Simulation summary

compound  space group  system  method  result
CSi7Sn2  P1  -1.2% biaxial strain in the (001) plane  GFN1-xTB (tight binding)  strain energy Es 2.696 meV per atom; mean in-plane normal stress in the tension-positive convention -1.739 GPa
Te2W  -  sheet, +1% biaxial strain in its plane  GGA-PBEsol  strain energy Es 2.206 meV per atom; mean in-plane 2D stress (positive = tensile) 1.088 N/m
ordered Ga0.5Al0.5Sb  P3m1  -3% biaxial strain in the (11-20) plane  GGA-PBE  strain energy Es 17.61 meV per atom; mean in-plane normal stress in the tension-positive convention -3.109 GPa
3R-MoSe2  R3m  -2% biaxial strain in the (0001) plane  LDA  strain energy Es 11.85 meV per atom; mean in-plane normal stress in the tension-positive convention -4.918 GPa
ordered Ni2Ge0.5Si0.5  Pmc21  -2.4% biaxial strain in the (100) plane, other dimensions held  PET-OMat-S (machine-learned potential)  strain energy Es 16.83 meV per atom; mean in-plane normal stress in the tension-positive convention -10.50 GPa
ordered Ge0.75Si0.25O2  R-3  +1.6% uniaxial strain along [1-100]  rigid-ion Morse (force field)  strain energy Es 1.870 meV per atom; stress along the uniaxial loading direction (positive for tension) 4.184 GPa
AsBrNa4  I4/mmm  -3% biaxial strain in the (001) plane, other dimensions held  vdW-DF-C09  strain energy Es 7.467 meV per atom; mean in-plane normal stress in the tension-positive convention -1.510 GPa
ordered WTe1.5S0.5  -  sheet, +3% biaxial strain in its plane  PET-OMat-S (machine-learned potential)  strain energy Es 21.04 meV per atom; mean in-plane 2D stress (positive = tensile) 3.092 N/m
O6Se2Ti  P21/c  +1.5% biaxial strain in the (100) plane  r2SCAN+D3(BJ)-ATM  strain energy Es 1.359 meV per atom; mean in-plane normal stress in the tension-positive convention 1.000 GPa
I2O6Zn  P21  -0.75% biaxial strain in the (001) plane  GGA-PBEsol  strain energy Es 0.469 meV per atom; mean in-plane normal stress in the tension-positive convention -0.509 GPa
Hg4S3Te  I-42m  +2.4% biaxial strain in the (001) plane, other dimensions held  PET-MAD-S 1.6 (machine-learned potential)  strain energy Es 9.775 meV per atom; mean in-plane normal stress in the tension-positive convention 2.201 GPa
Bi5Ga6Sb  Pmm2  +0.8% uniaxial strain along [100]  MACE-MPA-0 (machine-learned potential)  strain energy Es 0.356 meV per atom; stress along the uniaxial loading direction (positive for tension) 0.431 GPa
beta-NbO5P  Pnma  -1% uniaxial strain along [100]  PET-OMat-S+D3(BJ) (machine-learned potential)  strain energy Es 0.802 meV per atom; stress along the uniaxial loading direction (positive for tension) -1.693 GPa
NiO  R-3m  +3% uniaxial strain along [11-20]  rigid-ion Morse (force field)  strain energy Es 6.959 meV per atom; stress along the uniaxial loading direction (positive for tension) 7.944 GPa
AsGaInP  Pmm2  +0.75% biaxial strain in the (001) plane  LDA  strain energy Es 0.843 meV per atom; mean in-plane normal stress in the tension-positive convention 0.771 GPa
Y3BiO4Se2  Amm2  -0.5% biaxial strain in the (010) plane  GGA-PBEsol  strain energy Es 0.563 meV per atom; mean in-plane normal stress in the tension-positive convention -0.910 GPa
ordered Hf0.75Zr0.25O2  P-42m  +2% uniaxial strain along [001], other dimensions held  LDA  strain energy Es 4.294 meV per atom; stress along the uniaxial loading direction (positive for tension) 6.737 GPa
zinc-blende HgSe  -  +1.2% biaxial strain in the (001) plane  LDA  strain energy Es 0.846 meV per atom; mean in-plane normal stress in the tension-positive convention 0.427 GPa
GdGe2Y  Amm2  -0.5% biaxial strain in the (100) plane  PET-OMat-S (machine-learned potential)  strain energy Es 0.505 meV per atom; mean in-plane normal stress in the tension-positive convention -0.702 GPa
CoNi6Cu  P4/mmm  -1.6% uniaxial strain along [001]  MACE-MPA-0 (machine-learned potential)  strain energy Es 1.333 meV per atom; stress along the uniaxial loading direction (positive for tension) -2.359 GPa
β-Ga2O3  -  +1.5% biaxial strain in the (010) plane, other dimensions held  GFN1-xTB (tight binding)  strain energy Es 4.331 meV per atom; mean in-plane normal stress in the tension-positive convention 3.976 GPa
Au2K3O2Rb3  P-4m2  -1.2% uniaxial strain along [110]  GGA-PBE  strain energy Es 0.403 meV per atom; stress along the uniaxial loading direction (positive for tension) -0.286 GPa
O5WZr  Pm  +2% biaxial strain in the (001) plane, other dimensions held  PET-MAD-S 1.6 (machine-learned potential)  strain energy Es 11.35 meV per atom; mean in-plane normal stress in the tension-positive convention 6.455 GPa
Ba2O9SrTi3  Cmmm  +2% biaxial strain in the (001) plane, other dimensions held  GGA-PBEsol  strain energy Es 11.82 meV per atom; mean in-plane normal stress in the tension-positive convention 7.705 GPa